First-principles data

When the (010) Zn3HgSSe3 surface [Cm] (slab thickness = 8.0 Å) is calculated with HSE06, the conduction band minimum below the vacuum level is 3.89 eV. We ran SOGGA on neutral Te on the Sn site (site 1 of 2) in Sn3PbTe4 [Cmmm] (32 atoms per supercell, pure elements as reference) (remark: doubtful: it includes the strain energy of another functional's geometry) and found that its E_form is 1.54 eV. When YInV2O8 [I-4m2] is calculated with HSE06, the electron effective mass m* is 1.82 mₑ. We ran TM on VCr3MgS8 [R3m] and found that its maximum site-projected spin moment is 2.806 μB. We ran LDA on Si-site Pb (site 1 of 7) in Sn4Ge5Si7 [Cm] (1/14 substitution) and found that its mean density of states in a window of roughly ±0.4 eV centred on EF is 0.112 states/eV per atom. When the neutral vanadium vacancy in VBr2I [Cmcm] (cell size N_atoms = 32) is calculated with LDA, the mean density of states in a window of roughly ±0.4 eV centred on EF is 0.689 states/eV per atom, the spin polarization near EF is 89.24 %, the total spin moment per cell is 10.87 μB and the maximum site-projected spin moment is 2.021 μB. When PbLi2F6 [P-31m] is calculated with LDA, the electron effective mass m* is 0.83 mₑ. We ran PET-OMat-S (machine-learned potential) on AlGa4Co5 [P4/mmm] and found that its softest optical mode frequency at q = 0 (negative if unstable) is 79.18 cm-1. We ran r²SCAN on Sb substituting for Hf in NaLaHf2O6 [Imm2] (1 in 8) and found that its length of lattice vector a is 5.776 Å, its lattice parameter b is 8.063 Å, its c lattice constant is 5.730 Å, its average distance from the impurity site to the 6 nearest atoms is 2.117 Å and its change in average atomic volume is 0.546 %. We ran PBEsol+D3(BJ) on the (100) AgSrGe3 surface [I4mm] (slab thickness = 6.8 Å) (remark: doubtful: it includes the strain energy of another functional's geometry) and found that its surface energy per unit area is 1.03 J/m^2. We ran HISS on Ge-site Ir in alpha-quartz GeO2 (1/9 substitution) and found that its theoretical widest gap in the density of states around EF is 3.483 eV, its theoretical highest occupied to lowest unoccupied eigenvalue gap is 3.483 eV, its total spin moment per cell is 1 μB and its maximum site-projected spin moment is 0.508 μB. In the lab, undoped GeO2 (hexagonal, quartz type, P3121) shows a band gap of 6.6 eV. We ran optPBE-vdW on SrCa3Ag8 [C2] (remark: doubtful: it includes the strain energy of another functional's geometry) and found that its energy of mixing ΔE_mix (reference states: CaAg2 and SrAg2, both in space group Imma) is 4.737 meV/atom. When the (11-20) surface of CaSnO3 [R-3] (8.3 Å film) is calculated with r²SCAN+rVV10, the surface energy per unit area is 1.50 J/m^2. We ran HSE06 on Se-site I in AlNaSe2 [C2/c] (1/16 substitution) and found that its theoretical widest gap in the density of states around EF is 2.399 eV, its theoretical highest occupied to lowest unoccupied eigenvalue gap is 0.710 eV, its total spin moment per cell is 1 μB and its maximum site-projected spin moment is 0.215 μB. We ran r²SCAN on SnNbTa [I4mm] and found that its volume is 19.0 A^3/atom. We ran PBEsol on GaAg2SrSi [I4mm] and found that its E_f is -0.35 eV per atom.